Simulation summary

Task: estimate the PBE0-D3(BJ)/SMD//B3LYP-D4 result for aqueous Si–O hydrolysis (cluster: Si(OSiH₃)₃-OH, model for: SiO₂, reagent: H2O, assisting species: HF) (3 additional explicit water molecules, 1 M etchant, associative mechanism) (remark: this method missed its lab check).
Answer: free energy of the pre-reaction complex with respect to the isolated reactants at 25 °C 19.4 kJ mol⁻¹, relative Gibbs free energy of TS1 (Si-O bond forming and 3 H transfers, 25 °C, separated reactants set to zero) 82.7 kJ mol⁻¹, ΔG(separated reactants → intermediate adduct) at 25 °C 65.9 kJ mol⁻¹, Gibbs free energy change ΔG on going from the separated reactants to the second TS (Si–O scission) at 25 °C 70.4 kJ mol⁻¹ and ΔG of the product complex vs. separated reactants (25 °C) 24.6 kJ mol⁻¹